{"compound": "β-Si3N4", "system": "pair made of a Hf-on-Si substitution and a C-on-Si substitution, M_tot = 1 μ_B at q = +1, M_tot = 0 μ_B at q = 0, metastable state at q = 0", "method": "DD-r²SCAN", "remark": "such values missed their lab check", "photon energy of vertical emission on electron capture at charge +1, if radiative [eV]": 4.22, "vertical defect-to-conduction-band transition energy, initial charge 0 [eV]": 6.28, "classical (Franck-Condon) emission energy for radiative hole capture at charge 0 [eV]": 0.67, "vertical hole photoionization energy of the defect in charge state +1 [eV]": 2.73}
{"compound": "diamond cubic Si", "system": "pair made of a Sn substitutional and a Se substitutional, N↑ − N↓ equivalent to 1 μB at q = +1 and 0 μB at q = 0", "method": "HISS", "remark": "such values missed their lab check", "photon energy of vertical emission on electron capture at charge +1, if radiative [eV]": 0.17, "vertical defect-to-conduction-band transition energy, initial charge 0 [eV]": 0.21, "classical (Franck-Condon) emission energy for radiative hole capture at charge 0 [eV]": 1.21, "vertical hole photoionization energy of the defect in charge state +1 [eV]": 1.25}
{"compound": "3C-SiC", "space_group": "F-43m", "system": "Cl-on-C substitution, N↑ − N↓ equivalent to 1 μB at q = +2 and 0 μB at q = +1", "method": "HISS", "remark": "such values missed their lab check", "photon energy of vertical emission on electron capture at charge +2, if radiative [eV]": 0.37, "vertical defect-to-conduction-band transition energy, initial charge +1 [eV]": 0.62, "classical (Franck-Condon) emission energy for radiative hole capture at charge +1 [eV]": 2.14, "vertical hole photoionization energy of the defect in charge state +2 [eV]": 2.39}
{"compound": "ordered Hf0.5Zr0.5O2", "space_group": "Pc", "system": "Ti-on-Hf substitution, N↑ − N↓ equivalent to 2 μB at q = +2 and 1 μB at q = +1", "method": "DD-r²SCAN", "remark": "the same atoms are lower as another defect; such values missed their lab check", "photon energy of vertical emission on electron capture at charge +2, if radiative [eV]": 4.14}
{"compound": "ferroelectric orthorhombic HfO2", "system": "C-on-O substitution, on O bonded to 4 Hf at 2.18 Å on average, magnetization 1 μB per cell at charge +5 and 0 μB per cell at charge +4", "method": "HISS", "remark": "it has rearranged away from the named sites; one charge is never the lowest (negative U); an unsure charge correction; a lower structure may be missing; such values missed their lab check", "photon energy of vertical emission on electron capture at charge +5, if radiative [eV]": 3.01, "vertical defect-to-conduction-band transition energy, initial charge +4 [eV]": 6.51, "classical (Franck-Condon) emission energy for radiative hole capture at charge +4 [eV]": 0.46, "vertical hole photoionization energy of the defect in charge state +5 [eV]": 3.96}
{"compound": "monoclinic ZrO2", "space_group": "P21/c", "system": "N on O's site, on the O site with 3 Zr neighbours at a mean 2.09 Å, net spin 1 μB at charge +2 and 0 μB at charge +1, in a metastable form at charge +1", "method": "DD-r²SCAN", "remark": "it has rearranged away from the named sites; one charge is never the lowest (negative U); the host also self-traps holes; such values missed their lab check", "classical (Franck-Condon) emission energy for radiative hole capture at charge +1 [eV]": 0.84, "vertical hole photoionization energy of the defect in charge state +2 [eV]": 3.92}
{"compound": "hexagonal La2O3", "space_group": "P-3m1", "system": "Ni-on-La substitution, N↑ − N↓ equivalent to 3 μB at q = 0 and 2 μB at q = -1", "method": "hybrid DFT (HSE06)", "remark": "the host also self-traps holes; such energies were too low in their lab check", "classical (Franck-Condon) emission energy for radiative hole capture at charge -1 [eV]": 0.36, "vertical hole photoionization energy of the defect in charge state 0 [eV]": 3.01}
{"compound": "diamond (C)", "system": "Sc substitutional, N↑ − N↓ equivalent to 0 μB at q = +1 and 1 μB at q = 0", "method": "DFT (r2SCAN)", "remark": "the spin is unsure; may be a broken-symmetry spin state; such energies were too low in their lab check", "photon energy of vertical emission on electron capture at charge +1, if radiative [eV]": 3.84, "vertical defect-to-conduction-band transition energy, initial charge 0 [eV]": 4.11, "classical (Franck-Condon) emission energy for radiative hole capture at charge 0 [eV]": 0.25, "vertical hole photoionization energy of the defect in charge state +1 [eV]": 0.52}
{"compound": "wurtzite GaN", "system": "pair made of a Zn-on-Ga substitution and a Mg-on-Ga substitution, N↑ − N↓ equivalent to 2 μB at q = 0 and 1 μB at q = -1", "method": "DFT (r2SCAN)", "remark": "depends on the cell's size; such energies were too low in their lab check", "photon energy of vertical emission on electron capture at charge 0, if radiative [eV]": 2.05, "vertical defect-to-conduction-band transition energy, initial charge -1 [eV]": 2.36, "vertical hole photoionization energy of the defect in charge state 0 [eV]": 0.32}
{"compound": "2H-AlN", "system": "K-on-Al substitution, N↑ − N↓ equivalent to 1 μB at q = -1 and 0 μB at q = -2", "method": "DFT (r2SCAN)", "remark": "such energies were too low in their lab check", "photon energy of vertical emission on electron capture at charge -1, if radiative [eV]": 2.41, "vertical defect-to-conduction-band transition energy, initial charge -2 [eV]": 3.71, "classical (Franck-Condon) emission energy for radiative hole capture at charge -2 [eV]": 1.20, "vertical hole photoionization energy of the defect in charge state -1 [eV]": 2.50}
{"compound": "rutile TiO2", "space_group": "P42/mnm", "system": "Re on Ti's site, net spin 3 μB at charge 0 and 4 μB at charge -1", "method": "HISS", "remark": "the spin is unsure; depends on the cell's size; the host also self-traps holes; such values missed their lab check", "classical (Franck-Condon) emission energy for radiative hole capture at charge -1 [eV]": 2.31}
{"compound": "β-Ga2O3", "space_group": "C2/m", "system": "Se-on-O substitution, on O bonded to 4 Ga at 2.01 Å on average, magnetization 1 μB per cell at charge +5 and 0 μB per cell at charge +4", "method": "hybrid DFT (HSE06)", "remark": "it has rearranged away from the named sites; one charge is never the lowest (negative U); an unsure charge correction; such energies were too low in their lab check", "photon energy of vertical emission on electron capture at charge +5, if radiative [eV]": 2.18}
{"compound": "theta-Al2O3", "system": "vacant Al site, Al site with O coordination number 4 and average bond distance 1.77 Å, supercell moment 2 μB for charge -1, 1 μB for charge -2, metastable atomic arrangement for charge -2", "method": "DD-r²SCAN", "remark": "such values missed their lab check", "photon energy of vertical emission on electron capture at charge -1, if radiative [eV]": 3.34, "vertical defect-to-conduction-band transition energy, initial charge -2 [eV]": 6.53, "classical (Franck-Condon) emission energy for radiative hole capture at charge -2 [eV]": 2.12, "vertical hole photoionization energy of the defect in charge state -1 [eV]": 5.31}
{"compound": "antiferrodistortive SrTiO3", "system": "Cr-on-Ti substitution, N↑ − N↓ equivalent to 1 μB at q = +1 and 2 μB at q = 0", "method": "hybrid DFT (HSE06)", "remark": "depends on the cell's size; may include a distortion of the host itself; such energies were too low in their lab check", "photon energy of vertical emission on electron capture at charge +1, if radiative [eV]": 1.20, "vertical hole photoionization energy of the defect in charge state +1 [eV]": 2.15}
{"compound": "MgO", "space_group": "Fm-3m", "system": "Au on Mg's site, net spin 1 μB at charge +2 and 2 μB at charge +1", "method": "HISS", "remark": "the spin is unsure; a lower electronic state was found; such values missed their lab check", "photon energy of vertical emission on electron capture at charge +2, if radiative [eV]": 4.22, "vertical defect-to-conduction-band transition energy, initial charge +1 [eV]": 7.55, "classical (Franck-Condon) emission energy for radiative hole capture at charge +1 [eV]": 0.26, "vertical hole photoionization energy of the defect in charge state +2 [eV]": 3.59}